Ba6IrPtAu2 intermetallic in #146 by r2SCAN → plasma frequency ωp 2.01 eV, rms band velocity at the Fermi level 2.94 ×10⁵ m/s, interconnect figure of merit ρλ 39.2 ×10⁻¹⁶ Ω m², smallest intraband plasma frequency 1.96 eV, largest intraband plasma frequency 2.11 eV, product of resistivity and electron mean free path along the most favourable axis 38.9 ×10⁻¹⁶ Ω m²
CsNH2SO3 in #14 by r2SCAN shifted to the HSE06 gap → zero-frequency electronic refractive index 1.57, optical permittivity ε_opt 2.46, refractive index at a wavelength of 589 nm 1.58, long-wavelength birefringence 0.021, birefringence value (Δn) at λ = 589 nm 0.021, constringence 75
YRh4Sn intermetallic in #216 by r2SCAN → absorptive part of the interband relative permittivity at 0.5 eV 118, absorptive part of the interband relative permittivity at 0.75 eV 73, absorptive part of the interband relative permittivity at 1 eV 56, absorptive part of the interband relative permittivity at 1.25 eV 38, absorptive part of the interband relative permittivity at 1.5 eV 49, absorptive part of the interband relative permittivity at 2 eV 28
V6W5Cr intermetallic in #71 by r2SCAN → plasma frequency ωp 5.30 eV, rms band velocity at the Fermi level 4.49 ×10⁵ m/s, interconnect figure of merit ρλ 8.75 ×10⁻¹⁶ Ω m², smallest intraband plasma frequency 4.10 eV, largest intraband plasma frequency 6.31 eV, product of resistivity and electron mean free path along the most favourable axis 6.48 ×10⁻¹⁶ Ω m²
thallium titanium vanadium sulfide TlTiV4S8 in #12 by r2SCAN → N(EF) with SOC 0.09 per eV per atom
TiNiPtGa intermetallic in #216 by r2SCAN → per-atom electron population of the occupied Ti(3d) states 2.8, mean energy of the filled titanium 3d states measured from the Fermi level -2.83 eV, per-atom electron population of the occupied Ni(3d) states 8.9, mean energy of the filled nickel 3d states measured from the Fermi level -1.93 eV, per-atom electron population of the occupied Pt(5d) states 8.9, mean energy of the filled platinum 5d states measured from the Fermi level -4.55 eV
CuAu5Ga4 in C2/m by r2SCAN → reflectivity (450 nm) 69 %, reflectivity (550 nm) 73 %, reflectivity (633 nm) 74 %, reflectivity (650 nm) 74 %
Zr3P in Pnma by r2SCAN → avg. Im ε_inter for λ from 800 to 2500 nm 37
C22H40N4 in #2 by r2SCAN+rVV10 → electron DOS mass mde 11 m0, conduction band effective density of states Nc at room temperature 9e+20 cm⁻³, energy separation between the two lowest conduction bands 2.54 eV, effective mass of a hole (m*h) 33 m0, hole density-of-states effective mass 16 m0, effective density of states in the valence band at room temperature 1.6e+21 cm⁻³
Ba2VS3F2 in #62 by r2SCAN → minimum V–S interatomic distance 2.17 Å, minimum Ba–F interatomic distance 2.65 Å
Y4MgGa12 intermetallic in #229 by r2SCAN → shear modulus 35.5 GPa, Young modulus 92.0 GPa, Poisson's ratio (μ) 0.29, mass density 6.12 g/cm³, inverse volume compressibility 74.7 GPa, AU 0.39
Sb(SeH)Se in Pnma by r2SCAN+rVV10 → minimum H–Se interatomic distance 1.48 Å, minimum Sb–Se interatomic distance 2.59 Å